InGaZnO4 (indium gallium zinc oxide) (P2/m), W_{In}-Hf_{In} pair, cation-ordered, two In sites, one 6-fold O-coordinated at a mean 2.19 Å, the other 6-fold O-coordinated at a mean 2.19 Å, total moment 1 μB (charge +3) and 2 μB (charge +2), metastable at charge +2
functional: r2SCAN
remark: the pair isn't bound at some charges; from an extrapolated curve; such values missed their lab check
Franck–Condon shift d_FC in charge state +2, from the geometry of charge state +3: 0.79 eV
S (q = +2, from the q = +3 geometry): 30

elementary step Al(acac)(CH3)* → Al(acac)* + CH3* on a Pt(111) slab, acac: acetylacetonate
functional: optB88-vdW//rev-vdW-DF2
remark: the same calculation in rev-vdW-DF2 missed its lab check
intrinsic activation energy of the surface step, from the adsorbed reactant: 0.09 eV

AlN (aluminium nitride), point defect N_{Al}, charge +1, Cs symmetry, atom: the defect's N, with 3 N as neighbours
functional: PBEsol at r²SCAN's lattice
highest single-atom vibrational wavenumber with all other atoms frozen: 715 cm-1

Sn(NMe2)4 adsorbed on fluorinated bixbyite In2O3(111), with 3.4 bridging F per nm², coverage 0.56 per nm², intact
functional: ωB97M-V//r²SCAN+rVV10
remark: not checked against measurements; a bond of the surface opens
E_ad (negative values indicate attraction to the surface): -2.93 eV

gaseous Nd(ptac)3(bipy), from the crystal with space group P-1, 2 formula units per primitive cell
functional: rev-vdW-DF2
dipole moment μ: 14.01 D
Nd-O bond length (avg.): 2.411 Å
Nd-N bond length (avg.): 2.647 Å

freestanding (100)-oriented nonpolar Pbcn Hf0.5Zr0.5O2 thin film with a thickness of 6 cation layers, planes indexed in a 4.9 × 5.7 × 5.2 Å lattice, alternating hafnium and zirconium planes, NH replacing oxygen at 1 site(s) per 30 Å² on each face
functional: r²SCAN+rVV10
remark: not checked against measurements; it may have no barrier to the lower form; only metastable
mean surface M–(μ_4-N) bond distance: 2.17 Å
average Bader charge on surface N atoms bonded to 4 cations: -1.73 e
mean surface M–(μ_2-O) bond distance: 2.00 Å
average Bader charge on surface O atoms bonded to 2 cations: -1.25 e
mean surface M–(μ_3-O) bond distance: 2.13 Å
average Bader charge on surface O atoms bonded to 3 cations: -1.35 e

bare GaN(10-10), band of the antisymmetric Ga-N stretch of N bonded to three Ga and Hf (mixed with the skeletal bend at Ga bonded to four N; the 3rd highest in wavenumber of 3 such; 3 modes per cell) at the reacting site after the step Hf(NMe2)4 → Hf(NMe2)3* + NMe2*, 1.0 nm² cell
functional: r²SCAN+rVV10
remark: the product may have lower forms
mean harmonic wavenumber weighted by IR intensity: 496 cm-1
harmonic frequency of the deuterated isotopologue (D replacing H): 478 cm-1

trisilylamine adsorbed on Ge(100)-(2×1), with one Cl on each dimer atom, coverage 0.78 per nm², reacted: split into Si3NH8Cl (with Cl from the surface, unbound) and H (on Ge), 1 Si-H bond opened
functional: r²SCAN+rVV10
remark: not checked against measurements; other products may be lower
E_ads for reactive adsorption from the gas phase (negative if exothermic): -0.87 eV

gas-phase silylation Rh(hfac)(CO)2 + SiHCl3 → Rh(SiCl3)(CO)2 + Hhfac, Hhfac: hexafluoroacetylacetone (enol), hfac: hexafluoroacetylacetonate
functional: r²SCAN-D4//ωB97X-D3(BJ)
remark: not checked against measurements
enthalpy of the singlet transition state for step 2 of 2 relative to the separated reactants at 298 K: 81.7 kJ mol⁻¹

adsorbate-free Al(111) surface, ordered monolayer of the thiol C10H5F17S (R-SH → RS* + ½ H2, R = 1H,1H,2H,2H-perfluorodecyl), packing density 2.42 molecules/nm², 1 per supercell
functional: optB88-vdW on rev-vdW-DF2 geometries
remark: not checked against measurements; a thicker slab binds a little more weakly
energy change per molecule on reaction of the gas with the uncoated surface (negative if energy is released): -2.33 eV

amorphous In-Ga oxide (In:Ga = 3:1), O atom (bonded to 3 In and 1 Ga at 1.94 to 2.26 Å), defect-free, quenched sample 8
functional: r2SCAN
remark: such values missed their lab check; a learned potential made the glass
oxygen-17 quadrupolar coupling C_Q: 1.90 MHz
quadrupolar asymmetry parameter η_Q: 0.88

gaseous MnCp, name: (cyclopentadienyl)manganese
functional: G0W0@ωB97X-D3(BJ)//ωB97X-D3(BJ)
remark: not checked against measurements
vertical ionization energy from occupied level 7 (counted from the HOMO, degenerate levels as one): 13.2 eV
vertical ionization energy from occupied level 8 (counted from the HOMO, degenerate levels as one): 13.2 eV
vertical ionization energy from occupied level 9 (counted from the HOMO, degenerate levels as one): 13.4 eV
vertical ionization energy from occupied level 10 (counted from the HOMO, degenerate levels as one): 13.8 eV
vertical ionization energy from occupied level 11 (counted from the HOMO, degenerate levels as one): 14.0 eV
vertical ionization energy from occupied level 12 (counted from the HOMO, degenerate levels as one): 17.6 eV

MgZnSe2 (P-4m2), interstitial O, an ordered alloy
functional: HSE06
O–Se nearest-neighbour bond length for charge +1: 1.76 Å
O–Se nearest-neighbour bond length for charge 0: 1.83 Å
O–Mg nearest-neighbour bond length for charge -2: 1.96 Å

BCl3 adsorbed at the bare (100) facet of TiC, associative (non-dissociative) adsorption at 0.82 nm⁻²
functional: vdW-DF2
shortest Cl-Ti bond length between adsorbate and surface: 2.52 Å

Mo3Al (Pm-3n), vacancy-assisted Ni migration, substitutional on the Mo site, paired with V_Mo
functional: RPBE on r²SCAN geometries
remark: the same calculation in r2SCAN missed its lab check; an upper bound
diffusion activation energy at constant vacancy concentration: 2.24 eV

amorphous mixed oxide of indium, gallium and zinc in the atomic proportions 5:1:3, O atom (bonded to 1 Ga and 3 Zn; 3.11 Å from the defect) at interstitial H (charge -1; as a hydroxyl; nearest metals Zn at 2.4 Å, Zn at 2.5 Å, In at 2.7 Å, In at 3.0 Å and Zn at 3.1 Å)
functional: HSE06 on r²SCAN geometries
remark: such values missed their lab check; a learned potential made the glass; it may ionize in a larger cell; metals trap two of the electrons, and in HSE06 such forms are almost never as stable as charge +1
oxygen-17 quadrupolar coupling C_Q: -2.17 MHz

gas-phase reaction Ru(NH2)F4 + NH3 → Ru(NH2)2F3 + HF
functional: ωB97X-D3(BJ)
activation entropy at 298 K and 1 bar relative to the separated reactants on the doublet surface: -159.7 J/(mol K)
zero-point energy correction to the activation enthalpy from separated reactants (doublet pathway): 1.1 kJ mol⁻¹

cubic diamond (carbon), point defect Re_{C}, charge state +1, 2 unpaired electrons, free-carrier scattering neglected, defect concentration 1 × 10²⁰ cm⁻³
functional: PBEsol (partly with r²SCAN force constants) + T-matrix and Boltzmann transport
remark: the same calculation in r2SCAN missed its lab check on dopants that give free carriers; leaves out scattering by the defect's spin or reorientation; from a small supercell, whose images affect the defect strongly
⟨τ_ph-def⁻¹⟩ at 4 THz: 1200 ns⁻¹
⟨τ_ph-def⁻¹⟩ at 6 THz: 59 ns⁻¹
⟨τ_ph-def⁻¹⟩ at 8 THz: 40 ns⁻¹
⟨τ_ph-def⁻¹⟩ at 12 THz: 75 ns⁻¹
⟨τ_ph-def⁻¹⟩ at 16 THz: 170 ns⁻¹
⟨τ_ph-def⁻¹⟩ at 24 THz: 120 ns⁻¹

bare ZrN(100) surface, ordered monolayer of the thiol C12H26S (R-SH → RS* + ½ H2, R = dodecyl), packing density 3.18 molecules/nm², 1 per supercell
functional: r²SCAN+rVV10 on rev-vdW-DF2 geometries
remark: this kind of calculation missed its lab check; such changes were mostly too negative
ΔΦ: 0.98 eV

an SnS-type monolayer of SiGeTe2 (Si and Te above, Ge and Te below), in a form with the polar displacement turned along the zigzag axis, on the polar form's lattice
functional: LDA
remark: not checked against measurements; the gap closes, so it's sensitive to the k-mesh
total-energy difference E − E(polar): 12.03 meV per 4-atom cell

tetragonal germanium(IV) oxide, point defect Ir_{Ge}, charge +1, spin 1, about D2h symmetry, nucleus: O with 3 Ge at 1.88 to 1.90 Å, 3.92 Å from the atom with the most spin, mean of 8 alike
functional: HSE06
Fermi contact hyperfine coupling a_iso of ¹⁷O: -0.89 MHz
¹⁷O anisotropic hfi parameter (A∥ − a)/2: -0.60 MHz
¹⁷O C_Q: 7.99 MHz
electric field gradient asymmetry parameter: 0.13
∫(ρ↑ − ρ↓) dV over the atom's Voronoi cell: 0.005 electrons
l = 1 component of the spin population in the atom's PAW sphere: 0.004 electrons

initially bare In0.5Ga0.5As(110), after adsorbing 4.1 Cl per nm², reaction HCl(g) → Cl(surface) + 1/2 H2(g), 1.46 nm² cell
functional: rev-vdW-DF2//r²SCAN+rVV10
remark: r2SCAN+rVV10 missed its lab check on metals; a rebuilt layer, which a real surface needn't reach; the alloy is an ordered stand-in
average reaction energy from zero to this coverage: -0.87 eV

hydroxylated hexagonal La2O3(0001) with 10.0 × 10¹⁴ OH per cm², band of the O-H stretch of weakly hydrogen-bonded OH bonded to two La (one mode per cell) at the reacting site before the step O-H* + HfCl4 → O-HfCl3* + HCl, 1.2 nm² surface cell
functional: rev-vdW-DF2
remark: such values missed their lab check in r2SCAN+rVV10; one of several forms of this termination
harmonic vibrational frequency: 3672 cm-1

the reaction CHC(O)CC(CH)O* → CHC(O)CCO* + CH* on Ir(100)
functional: RPBE//rev-vdW-DF2
remark: not checked against measurements
ΔE_r (each adsorbed species calculated separately): -0.16 eV

ZrSiO4 (I41/amd), P on Si's site next to a vacancy of Si, charge 0, spin 1/2, about Cs symmetry, nucleus: Zr with 8 O at 2.11 to 2.27 Å, 4.83 Å from the atom with the most spin
functional: r²SCAN on HSE06 geometries
remark: the isotropic part is numerically unsure by about 3 MHz; the isotropic part lacks core polarization; in a test radical the isotropic part was over 25% off the all-electron value
⁹¹Zr Fermi contact term A_iso: 0.37 MHz

amorphous mixed oxide of indium, gallium and zinc in the atomic proportions 5:1:6, Zn atom (with a share of the trapped electrons; neighbours O at 1.97, 1.98 and 2.06 Å; nearest metal In at 2.60 Å; 1.74 Å from the defect) at an O vacancy (charge 0; the missing O was bonded to 1 In and 2 Zn; nearest metals In at 1.3 Å, Zn at 1.7 Å, Zn at 2.7 Å, Zn at 2.8 Å and Zn at 3.2 Å)
functional: HSE06 on r²SCAN geometries
remark: such values missed their lab check; a learned potential made the glass; includes a lasting rearrangement of the glass
⁶⁷Zn C_Q: 6.5 MHz
quadrupolar asymmetry parameter η_Q: 0.57

bare RuO2(110) surface, ordered monolayer of the carboxylic acid C5H10O2 (R-COOH → RCOO* + H*, R = butyl, H* on a surface anion), packing density 3.4 molecules/nm², 2 per supercell
functional: BEEF-vdW on rev-vdW-DF2 geometries
remark: this kind of calculation missed its lab check; r2SCAN+rVV10's magnetism here may be an artefact; such changes were mostly too negative; without spin, though the layer may be magnetic
ΔΦ: -0.66 eV

hydroxylated monoclinic HfO2(-111), with 2.3 terminal OH and 2.3 bridging OH per nm², C atom (in C8H19HfO3; bonded to O and 3 C; one of 2 alike) of the adsorbed product of the step O-Hf(OtBu)3* + H2O → O-Hf(OH)(OtBu)2* + tBuOH (earlier: Hf(OtBu)4 binds at O-H and loses OtBu as tBuOH), coverage 0.76 per nm²
functional: r²SCAN ΔSCF on r²SCAN+rVV10 geometries
remark: its lab check passed, but had no case like this; the product may have lower forms
C 1s binding energy (referenced to the vacuum level of the adsorbate-free surface, calibrated to one measured line): 291.94 eV

GaSb (gallium(III) antimonide), V_{Sb}-Be_{Ga} pair, charge +2, C3v symmetry, local vibrational mode: the highest of 2, 2-fold degenerate
functional: PBEsol at r²SCAN's lattice
vibrational wavenumber in the harmonic approximation using a cell with 64 sites and a single k point: 515 cm-1

fluorine interstitial in the subsurface region of Mo3Si(110) (Si-terminated), weakest-bound of 7 F_ads per cell (10.3 nm⁻²) taken to its lowest-energy F_sub site ≤ 2.15 Å deep, the rest remaining F_ads
functional: rev-vdW-DF2
wavenumber ν̃ of the lowest of three localised fluorine vibrations in a static lattice: 368 cm-1
F vibrational frequency (second highest of three modes, frozen lattice): 415 cm-1
frequency ν of the stiffest of the three localized F modes with the host held fixed: 467 cm-1

Cu(P(CH3)3)(acac) adsorbed on Al-terminated θ-CuAl2(001) precovered with 1.6 acac per nm², 1.83 nm² cell, acac: acetylacetonate
functional: rev-vdW-DF2
remark: the surface itself rearranges; an adsorbed state may be short-lived; it may split as it lands
net charge of the adsorbed species by Bader analysis: -2.99 e
adsorption-induced work function change: -0.37 eV
highest harmonic vibrational frequency of the adsorbate: 3059 cm-1

α-Ga2O3:In (R-3c) with 1.56% of Ga replaced by In (6.5 × 10^20 cm^-3), periodic dopants in charge state q = 0, undoped lattice parameters from r2SCAN, w/o SOC
functional: LAK on r²SCAN geometries
remark: not checked against measurements
electron–dopant scattering potential (rms matrix element × cell volume) for states 0.59 Å⁻¹ apart and 1.04 eV from the band edge: 24 eV Å³